formula & space group & system & method & remark & result \\
\hline
Si-terminated TaSi2(10-12) with an adlayer of SiF & - & 1.53 nm² cell & rev-vdW-DF2 & - & eΦ at an adsorbate coverage of 7.9 per nm² 6.08 eV; mean atoms-in-molecules (Bader) net charge per adsorbate at 7.9 per square nanometre -0.14 e; eΦ at an adsorbate coverage of 9.8 per nm² 6.19 eV; mean atoms-in-molecules (Bader) net charge per adsorbate at 9.8 per square nanometre -0.11 e \\
slab model of the monoclinic HfO2 (110) surface (P21/c, free-standing, 7 cation layers) & - & bare & r2SCAN+rVV10 & not checked against measurements & interlayer spacing between cation layers 1 and 2 (numbered from the surface with the higher vacuum level) 1.833 angstrom; interlayer spacing between cation layers 2 and 3 (numbered from the surface with the higher vacuum level) 1.643 angstrom; interlayer spacing between cation layers 3 and 4 (numbered from the surface with the higher vacuum level) 2.068 angstrom; interlayer spacing between cation layers 4 and 5 (numbered from the surface with the higher vacuum level) 1.476 angstrom; interlayer spacing between cation layers 5 and 6 (numbered from the surface with the higher vacuum level) 2.233 angstrom; interlayer spacing between cation layers 6 and 7 (numbered from the surface with the higher vacuum level) 1.269 angstrom \\
F adatom defect on a suspended 1T-HfSe2 monolayer & - & - & rev-vdW-DF2 & a shallow level, mostly set by the cell's size; depends on the cell's size; such values missed their lab check & (1-/0) thermodynamic transition level above the valence band edge 0.18 eV; (1-/0) thermodynamic transition level below the conduction band edge 0.39 eV; defect level ε(0/-1) with respect to the vacuum level -5.51 eV \\
the gas-phase ion-pair formation e⁻ + TiOF → TiF⁺ + O⁻ + e⁻ & - & - & PBE0-D3(BJ)//ωB97X-D3(BJ) & not checked against measurements & thermochemical threshold at 0 K 12.19 eV \\
aqueous cleavage of the Si-O bond of SiF3-OAs(OH)2 (a cluster model of arsenic-doped oxide) by water & - & 3 further explicit waters, in pure water, associative path & ωB97M-V/SMD//B3LYP-D4 & this method missed its lab check & Eel(reactant complex) − Eel(separated reactants) -33.5 kJ/mol; Eel(TS1, Si-O formation) − Eel(separated reactants) -31.4 kJ/mol; ΔEel (separated reactants → INT1 adduct) -47.6 kJ/mol; ΔE(TS2, H transfer) relative to separated reactants -36.1 kJ/mol; E_elec rel. to isolated reactants (2nd intermediate, adduct) -55.1 kJ/mol; electronic energy of TS3 (H transfer) relative to the separated reactants -33.2 kJ/mol \\
dissociation of Ta(NH3)Br3* into Ta(NH3)Br2* and Br* on N-terminated ε-TaN(10-11) & - & - & rev-vdW-DF2 & this method missed its lab check & forward activation barrier from the adsorbed reactant 0.17 eV \\
pair of neutral Be and K atoms in vacuum & - & lowest electronic state found, spin-unrestricted & scalar-relativistic r2SCAN & - & ⟨S²⟩ at 1.3 Å 3.75; ⟨S²⟩ at 1.4 Å 3.75; ⟨S²⟩ at 1.5 Å 3.75; ⟨S²⟩ at 1.6 Å 3.75; ⟨S²⟩ at 1.8 Å 0.78; ⟨S²⟩ at 2 Å 0.78 \\
rutile SnO2 & P42/mnm & Al on Sn's site, charge +1, spin 1, about C1 symmetry, nucleus: Sn with 6 O at 2.06 to 2.08 Å, 4.67 Å from the atom with the most spin & PBEsol on HSE06 geometries & not a gapped ground state in this method & net spin within the atom's Voronoi cell -0.001 electrons \\
the aqueous cleavage of the Hf-O bond of Hf(OH)3-OZr(OH)3 (a cluster model of doped or mixed HfO2) by OH⁻ & - & 3 further explicit waters, etchant at 1 mol/L, hydrolysis & PBE0-D3(BJ)/SMD//B3LYP-D4 & this method missed its lab check; the metal has fewer neighbors than in many solids, so may react far more easily than its film; the metal may hold too few waters; ωB97M-V's barriers on metals are below measured ones; forms with a further bridge, which can be much lower, were left out & overall free-energy barrier ΔG‡ (25 °C, largest climb from the reactants or any earlier minimum) 44.6 kJ/mol; decadic logarithm of the Eyring–Polanyi rate per bond in s⁻¹ at 25 °C with etchant at 1 mol dm⁻³ 5.0 \\
surface-bound CH3C on aluminum-terminated θ-CuAl2(001) & - & - & rev-vdW-DF2 & this method missed its lab check & ΔE_form (ref. CH4(g) and H2(g)) 1.51 eV \\
TiSi2 & No. 70 & vacancy-assisted tin migration, on Si's site, paired with a vacancy of Si, axes a < b < c, rich limits set by the pure elements or spontaneous vacancies, ignoring other compounds & r2SCAN & this method missed its lab check; diffusion in real samples may be far faster & Ti-rich activation energy for diffusion via equilibrium vacancies 2.11 eV; Si-rich activation energy for diffusion via equilibrium vacancies 2.91 eV \\
wurtzite-type GaN with scandium substituted on 50% of the cation sites & - & (0001) film at 0% biaxial strain, one quasi-random Ga24Sc24N48 cell, uniform polarization reversal through the layered hexagonal structure & r2SCAN & the same calculation in r2SCAN+rVV10 missed its lab check; real films switch at far lower fields & intrinsic switching field from the maximum slope of the energy path, forward 16.5 MV/cm; backward intrinsic coercive field (maximum-slope estimate from the switching path) 16.3 MV/cm \\
clean Mo(110) & - & reaction Mo(NtBu)2(NMe2)2 → Mo(NtBu)2(NMe2)* + NMe2* (Mo(NtBu)2(NMe2)2 = bis(tert-butylimido)bis(dimethylamido)molybdenum) at a full inhibitor layer of pyridine (bound by pyridine → C5H4N* + ½ H2; 4.6 per nm²), less one molecule per cell,, 1.54 nm² cell, gas at 10 Pa & transition-state theory on r2SCAN+rVV10 & not checked against measurements; from a constrained structure, not a true saddle; the top may be a constrained point on the way into the layer; with estimated vibrations & common logarithm of the rate coefficient for the reverse process (per second) at 250 °C -2.2; base-10 logarithm of the reactive sticking coefficient, 250 °C -23.2 \\
AlMe3 adsorbed on hydroxylated wurtzite ZnO(10-10), with 3.0 terminal OH, 3.0 bridging OH and 3.0 H2O per nm² & - & coverage 0.75 per nm², intact & r2SCAN+rVV10 & not checked against measurements; a bond of the surface opens & Ead with ½ E(Al2Me6) as the gas-phase reference -1.07 eV \\
CH3CNHCH3 on Ir(111) & - & - & optB88-vdW//rev-vdW-DF2 & the same calculation in rev-vdW-DF2 missed its lab check & ΔEf (vs. CH4(g), NH3(g), H2(g)) 1.32 eV \\
gas-phase dissociative electron attachment e⁻ + ZrF4(OMe2) → ZrF3(OMe2) + F⁻ & - & - & B2GP-PLYP-D3(BJ)//ωB97X-D3(BJ) & not checked against measurements & thermochemical threshold at 0 K 3.43 eV \\
MoO(HCl)(NH2)Cl* on the Mo/N-terminated β-Mo2N(001) surface & - & - & optB88-vdW//rev-vdW-DF2 & the same calculation in rev-vdW-DF2 missed its lab check; some starts fell apart, so it may be short-lived & formation energy E_f with respect to solid molybdenum and gaseous HCl, NH3, H2O and H2 -4.04 eV \\
solution-phase reaction Zr(OH)3(NHZr(OH)3) + H3PO4 = Zr(OH)3(OP(O)(OH)2) + Zr(OH)3(NH2) (as written, in water) & - & undissociated molecules at 1 mol/L in pure water, no explicit solvent & r2SCAN-D4/SMD//B3LYP-D4 & checked against only a few measurements & reaction Gibbs energy ΔrG at 25 °C -96.7 kJ/mol \\
near-interface N dangling bond back-bonded to three Ga atoms in Al2O3/GaN(0001) & - & 1.1 Å into the GaN from interface 2, the N face, (000-1), of GaN against Al2O3, total charge 0, reaction: N-H + H′2 → N-H′ + HH′ & HISS + transition-state theory with a kT/h prefactor & one path at one site in one model; not checked against measurements & log₁₀ of the forward reaction rate (s⁻¹) including zero-point energy at 125 °C -11.7; log₁₀ of the forward reaction rate (s⁻¹) including zero-point energy at 400 °C -1.4; zero-point-corrected log10 of the reverse reaction rate in s⁻¹ at 125 °C -11.7; zero-point-corrected log10 of the reverse reaction rate in s⁻¹ at 400 °C -1.4 \\
Sb adatom on free-standing graphene with a hexavacancy (one six-membered ring missing) whose 6 rim atoms are replaced by O & - & - & RPBE on r2SCAN+rVV10 geometries & the same calculation in r2SCAN+rVV10 missed its lab check & binding strength at the deepest site, measured from the isolated atom (positive if bound) -0.10 eV; ETS − E_free atom for penetration through the sheet 1.45 eV; energy of the lowest-energy site referenced to the adatom on the pristine sheet 0.01 eV; ΔETS for passing through the sheet (ref. adatom on pristine sheet) 1.36 eV \\
Cl⁺ fragment ion production via e⁻ + SCl2 → SCl + Cl⁺ + 2e⁻ in the gas phase & - & - & ωB97M-V//ωB97X-D3(BJ) & not checked against measurements & thermochemical threshold at 0 K 15.61 eV \\
polar orthorhombic (Pca21) HfO2 with Ta on 12.5% of the cation sites and N on 6.25% of the anion sites & - & stress-free, one quasi-random Hf28Ta4O60N4 cell & r2SCAN+rVV10 & - & mass density ρ 10.637 g/cm3; effective polar vibrational mode frequency 313 cm-1 \\
gas-phase ion-pair formation e⁻ + InMe(tBu) → InMe⁻ + tBu⁺ + e⁻ & - & - & CCSD(T)//ωB97X-D3(BJ) & not checked against measurements & thermochemical threshold at 0 K 7.34 eV \\
Nb2P5 & No. 62 & - & rev-vdW-DF2 & - & shortest Nb-Nb interatomic distance 2.998 angstrom; nearest Nb–P separation 2.501 angstrom; shortest P-P interatomic distance 2.176 angstrom \\